GGA-PBEsol run on OH-terminated α-cristobalite SiO2(101) with 4.9 single Si-OH groups per nm², band of the Mo-O stretch of O bonded to Mo and Si (mixed with the Si-O stretch of O bonded to Mo and Si; one mode per cell) at the reacting site before the step O-MoCl4* + H2O + H2O → O-MoCl3(OH)* + HCl + H2O (earlier: MoCl5 binds at O-H and loses Cl as HCl), cell covering 1.6 square nanometres (remark: not checked against measurements) finished: IR band intensity per simulation cell (electric field along the surface normal) = 380 km/mol
r²SCAN+rVV10 run on bare Mo(110) surface, inhibitor layer of diethyl disulfide (bound by Et2S2 → 2 C2H5S*), A = 1.54 nm², θ = 0.7 molecules nm⁻² finished: electronic work function (eWF) = 3.71 eV
ωB97M(2) with measured sublimation enthalpies and rev-vdW-DF2's formation energy of the solid run on the reaction Ir(C2H4)2Cp(g) + 2 Al(C2H5)3(g) → IrAl(s) + Al(C2H5)2Cp(g) + 5 C2H4(g) + C2H6(g) + H2(g) (remark: the same calculation in ωB97M-V missed its lab check) finished: reaction enthalpy at 298 K = 0.51 eV
r²SCAN-D4//PBE0-D3(BJ) run on gas-phase reaction Mo(NEt2)4 → Mo(NEt2)3 + NEt2 (remark: not checked against measurements) finished: ΔH_diss(298 K) of the bond = 245.3 kJ mol⁻¹
HSE run on F at an interstitial site in amorphous In-Ga-Zn oxide (In:Ga:Zn = 1:3:6 at. ratio), at a site where it rests at charge -1 as a fluoride ion, with F bonded to Zn at 2.07 Å, Ga at 2.17 Å, In at 2.26 Å, Zn at 2.27 Å, Fermi level at the conduction band minimum, against ½F2 (remark: a learned potential made the glass; not checked against measurements; one site in one model) finished: E_f (q = -1) = -3.23 eV
optB88-vdW//rev-vdW-DF2 run on reaction Ir(C2H4)2(acac)(g) + 16 H2O(g) → Ir(s) + 9 CO2(g) + 47/2 H2(g), acac: acetylacetonate (remark: this method missed its lab check, putting depositions too far uphill) finished: electronic contribution to the reaction energy = 6.60 eV, reaction free energy ΔG(T = 200 °C, p_i = 1 bar for each gas) = -5.66 eV, reaction free energy ΔG(T = 300 °C, p_i = 1 bar for each gas) = -7.33 eV, reaction free energy ΔG(T = 400 °C, p_i = 1 bar for each gas) = -9.07 eV
r²SCAN+rVV10 run on Fe/h-BN (one Fe atom, pristine unsupported monolayer), at the highest point of the minimum-energy path through the sheet finished: distance from the sheet's mid-plane = 0.08 Å, Bader charge of Fe = 0.64 e, Hirshfeld magnetic moment of Fe = 2.19 μ_B, spin moment of the whole cell (N↑ − N↓) = 2 μ_B, shortest Fe–N interatomic distance = 1.82 Å, shortest Fe–B interatomic distance = 1.86 Å
r²SCAN-D4//ωB97X-D3(BJ) run on intermediate formed when CuI undergoes gas-phase ligand exchange with Al(CH3)3 to yield Cu(CH3) and Al(CH3)2I, spin multiplicity 1, containing both the breaking and the forming bonds (remark: not checked against measurements) finished: H_rel (298 K, separated reactants as zero) = -154.5 kJ mol⁻¹
HSE run on monoclinic (P21/c) ZrO2 with Sr on 3.12% of the cation sites and Mo on 3.12% of the cation sites, stress-free, one quasi-random Zr30SrMoO64 cell (remark: not checked against measurements) finished: theoretical E_g (counting any defect levels) = 3.19 eV
GGA-PBEsol run on anatase TiO2, (112) film at +1% biaxial strain, space group C2/c, the ideal anatase cell's axes a ≤ b, single domain at 0 K and fixed strain (remark: the same calculation in r2SCAN+rVV10 missed its lab check) finished: lowest principal static k-value = 30.2, second-largest principal static dielectric constant = 64.6, maximum principal static relative permittivity = 69.3
r²SCAN-D4//ωB97X-D3(BJ) run on gas-phase ion-pair formation e⁻ + P(OEt)2 → P(OEt)⁻ + OEt⁺ (rearranged) + e⁻ (remark: not checked against measurements) finished: thermochemical threshold E_th(0 K) = 9.18 eV
r²SCAN + T-matrix and Boltzmann transport run on w-AlN, point defect C_{Al}, neutral charge state, spin S = 1/2, off-site relaxation of carbon, concentration 1x10^20 cm^-3 (remark: this method missed its lab check; leaves out scattering by the defect's spin or reorientation) finished: average phonon-defect scattering rate at 2 THz due to force-constant changes only = 0.28 ns⁻¹, average phonon-defect scattering rate at 3 THz due to force-constant changes only = 1.8 ns⁻¹, average phonon-defect scattering rate at 4 THz due to force-constant changes only = 74 ns⁻¹, average phonon-defect scattering rate at 6 THz due to force-constant changes only = 49 ns⁻¹, average phonon-defect scattering rate at 8 THz due to force-constant changes only = 94 ns⁻¹, average phonon-defect scattering rate at 12 THz due to force-constant changes only = 93 ns⁻¹
HSE06 + one-dimensional multiphonon theory run on monoclinic ZrO2, point defect F_{i}, total magnetic moment 2 μB for q = +1 and 1 μB for q = 0, metastable configuration at q = +1 (remark: the same atoms are lower as another defect; the host also self-traps holes; near or past the s-wave limit, so it only shows fast capture; such values missed their lab check badly, and real capture can be far faster) finished: hole-capture cross section of the 0 charge state at 300 K, direct multiphonon process = 1.5e-13 cm², hole-capture cross section of the 0 charge state at 150 K, direct multiphonon process = 1.9e-13 cm², hole-capture cross section of the 0 charge state at 450 K, direct multiphonon process = 1.4e-13 cm², C_p (300 K, direct multiphonon capture, defect charge q = 0 before capture) = 9.4e-07 cm³/s, activation energy of the hole capture cross section near 300 K for charge state 0 = -0.01 eV
r²SCAN + one-dimensional multiphonon theory with HSE06 coupling run on sinoite (Si2N2O), point defect V_{N}, overall spin moment 1 μB when the defect charge is 0, 0 μB when it is -1 (remark: the same atoms are lower as another defect; other routes probably dominate; such values missed their lab check badly, and real capture can be far faster) finished: hole-capture cross section of the -1 charge state at 300 K, direct multiphonon process = 5.7e-19 cm²
optB88-vdW//rev-vdW-DF2 run on TiSi(210) surface reaction CH3CH* → CH3C* + H* (Si-terminated slab, cell edges b < c < a) (remark: the same calculation in rev-vdW-DF2 missed its lab check) finished: forward activation barrier from the adsorbed reactant = 0.96 eV
r²SCAN with HSE06 band edges run on zincblende ZnSe (space group F-43m), point defect As_{i}, each chemical potential set to the energy per atom of the pure element (remark: a lower state may be missing; not checked against measurements) finished: formation energy with the Fermi level at midgap = 3.52 eV, favoured charge state with the Fermi energy at the middle of the band gap = 1 e